Simulation summary

According to transition-state theory on CCSD(T)//PBE0-D3(BJ), the gas-phase reaction SiH2I2 + NH3 → SiHI2(NH2) + H2 (remark: not checked against measurements; the barrier from the reactants' complex may be much higher) has a log10 of the pseudo-first-order rate coefficient (s⁻¹) at 200 °C under 100 Pa of the co-reactant of -14.3, a log10 of the pseudo-first-order rate coefficient (s⁻¹) at 300 °C under 100 Pa of the co-reactant of -11.2 and a log10 of the pseudo-first-order rate coefficient (s⁻¹) at 400 °C under 100 Pa of the co-reactant of -9.1.